First-principles data

Calculations on an O atom (neighbours Ga at 1.88 Å (which has 4 O), Ga at 2.03 Å (5 O), In at 2.12 Å (5 O); 2.09 Å from the defect) at an O vacancy (charge +2; the missing O was bonded to 1 In, 1 Ga and 2 Zn; nearest metals Ga at 1.9 Å, In at 2.1 Å, Zn at 2.5 Å, Zn at 2.5 Å and In at 3.7 Å) in amorphous phase of InGaZnO4 (3 K/ps quench) (1 eV broadening, energies calibrated against the measured ZnO peak) with r²SCAN with half a core hole (remark: not checked against measurements; a learned potential made the glass) yield a X-ray absorption cross-section σ at O K-edge peak 1 of 2 of 1.30 Mb and a X-ray absorption cross-section σ at the 2nd of 2 O K-edge peaks of 0.65 Mb.